DFT results

Formula, Space group, Case, Theory, Mean Ga 2p3/2 core-level binding energy from core-hole calculations [eV], ΔEB of Ga 2p3/2 (max − min over sites) [eV]
Ni2GaO4, Fd-3m, element: Ga, "r2SCAN, with a core hole", 1116.04, 0.00